Ca5Ga2Sb6 (Pbam) by r2SCAN+rVV10, at 300 K with vibrations → equilibrium volume at 300 K (r2SCAN + phonons) 29.14 Å3/atom
La2CaC (No. 164) by DFT-PBEsol → mean atomic volume 30.0 Å3/atom
NiV8 (No. 139), (210) facet, nonmagnetic calculation by DFT-r2SCAN → surface energy 2.81 J/m2
tetragonal perovskite VPbO3, temperature: 300, mass of: Pb, mass: 51.0 by Boltzmann equation in r2SCAN+U, with Pb's mass set to 51 (remark: without scattering by spins) → b-axis κL at 300 K (r2SCAN+U, phonon BTE, one element's mass altered) 15.18 W/mK, lattice thermal conductivity along the c axis at 300 K (BTE, r2SCAN+U, one element's mass altered) 7.04 W/mK
SnCdCa (No. 189), compare: structure by BEEF-vdW against the same structure relaxed again → ΔE(BEEF-vdW) vs. the trial's reported lower-lying structure 2 meV atom⁻¹
PtCs2Te2 (No. 71), (001) facet by r2SCAN+rVV10 → surface energy 0.45 J/m2
GaCoTi (No. 189) by Meep, on r2SCAN → wire-grid polarizer extinction ratio at 248 nm 26.3 dB, transmission of the wire grid at 248 nm 47 %
Mn2MgSb2 (No. 164) by DFT-r2SCAN → density 5.21 g/cc, signed distance to the hull of all other phases (positive above) 37 meV atom⁻¹, cohesive energy 2.92 eV per atom